Calculations on titanium-site rhenium (ReTi) in corundum-type Ti2O3 (1 out of 16) with HSE06 hybrid DFT yield a density of states within about 0.4 eV of the Fermi level of 0.156 states/eV per atom.